First-principles data

We ran HSE06 on r2SCAN geometries on an In atom (bonded to 5 O; 3.49 Å from the defect) at interstitial H (charge +1; as a hydroxyl; nearest metals Ga at 2.3 Å, In at 2.7 Å, In at 2.8 Å, Ga at 2.8 Å and In at 3.0 Å) in amorphous InGaZnO4 (remark: such values missed their lab check, which had only other elements; a learned potential made the glass) and found that its quadrupole coupling constant C_Q of ¹¹⁵In is -278 MHz.